Calculated properties

Calculations on La8MgAg2 in C2/m with DFT (r2SCAN) yield a C46 of 5.8 GPa.

With r²SCAN+rVV10, we obtain for Co2PdSe6 in C2/m (remark: elastically unstable) a C11 of 69.1 GPa, a C12 of 53.0 GPa, a C13 of 32.1 GPa, a C22 of 136 GPa, a C23 of 75.5 GPa and a C33 of 128 GPa.

Calculations on Ta7Mo in Cmmm with DFT (r2SCAN) yield a C44 of 64.2 GPa, a C55 of 62.0 GPa and a C66 of 68.9 GPa.

Calculations on BiAsO3 in P21/m with r²SCAN+rVV10 yield a C44 of 14.5 GPa, a C55 of 15.8 GPa, a C66 of 24.1 GPa, a C15 of -2.9 GPa, a C25 of -0.2 GPa and a C35 of -7.3 GPa.